Simulation summary

| Compound | Symmetry | Case | Theory | Remark | Result |
|---|---|---|---|---|---|
| orthorhombic In$_3$GaP$_4$ | Amm2 | +1.5% biaxial strain in the (001) plane | PBEsol | - | d$_{max}$ from Ga to its first coordination shell 2.450 angstrom; strain component in the direction normal to (001) -1.610 % |
| orthorhombic In$_2$Ga$_2$P$_3$As | Pmm2 | +2% uniaxial strain along [100] | PBEsol | - | d$_{max}$ from Ga to its first coordination shell 2.468 angstrom; mean ε$_{trans}$ -0.509 % |
| orthorhombic Ga$_4$AlAs$_5$ | Imm2 | -1.5% uniaxial strain along [100] | PBEsol | - | d$_{max}$ from Ga to its first coordination shell 2.466 angstrom; mean ε$_{trans}$ 0.366 % |
| monoclinic InGa$_6$AlN$_8$ | Cm | -3% uniaxial strain along [100] | PBEsol | - | d$_{max}$ from Ga to its first coordination shell 1.996 angstrom; mean ε$_{trans}$ 0.750 % |
| orthorhombic Ga$_5$AlP$_3$As$_3$ | Pmm2 | -1% uniaxial strain along [001] | PBEsol | - | d$_{max}$ from Ga to its first coordination shell 2.433 angstrom; mean ε$_{trans}$ 0.318 % |
| ScInGaN3 | Imm2 | +2.4% biaxial strain in the (001) plane | PBEsol | - | d$_{max}$ from Ga to its first coordination shell 2.003 angstrom; strain component in the direction normal to (001) -3.368 % |
| orthorhombic KYGa$_2$Sb$_2$ | Pmm2 | at 1.5 GPa | PBE | - | d$_{max}$ from Ga to its first coordination shell 2.753 angstrom; relative volume change -5.467 % |
| monoclinic GaAlSb$_2$ | Cm | +3.6% uniaxial strain along [100] | PBEsol | - | d$_{max}$ from Ga to its first coordination shell 2.710 angstrom; mean ε$_{trans}$ -0.734 % |
| monoclinic In$_2$GaAl$_3$P$_6$ | Cm | +1% uniaxial strain along [010] | PBEsol | - | d$_{max}$ from Ga to its first coordination shell 2.405 angstrom; mean ε$_{trans}$ -0.267 % |
| orthorhombic Ag$_2$Co$_2$AlGaO$_6$ | Pmm2 | - | PBE | not the ground state | d$_{max}$ from Ga to its first coordination shell 1.966 angstrom |
| orthorhombic Ga$_2$Al$_3$Sb$_5$ | Imm2 | -1.5% biaxial strain in the (100) plane | r2SCAN | - | d$_{max}$ from Ga to its first coordination shell 2.655 angstrom; strain component in the direction normal to (100) 0.917 % |
| monoclinic GaAl$_2$B$_3$N$_6$ | Cm | +3% uniaxial strain along [100] | PBEsol | - | d$_{max}$ from Ga to its first coordination shell 1.912 angstrom; mean ε$_{trans}$ -0.677 % |
| orthorhombic Ga$_3$PAsSb | Imm2 | +1% biaxial strain in the (001) plane | PBEsol | - | d$_{max}$ from Ga to its first coordination shell 2.597 angstrom; strain component in the direction normal to (001) -0.921 % |
| monoclinic ScGaO$_3$ | Cm | -2.4% biaxial strain in the (010) plane | r2SCAN | - | d$_{max}$ from Ga to its first coordination shell 2.107 angstrom; strain component in the direction normal to (010) 1.404 % |
| Ga3AlAs4 | Pmm2 | -2% biaxial strain in the (100) plane | PBEsol | - | d$_{max}$ from Ga to its first coordination shell 2.443 angstrom; strain component in the direction normal to (100) 1.255 % |
| Ga3P2As | Cc | -1% biaxial strain in the (001) plane | PBEsol | - | d$_{max}$ from Ga to its first coordination shell 2.428 angstrom; strain component in the direction normal to (001) 0.464 % |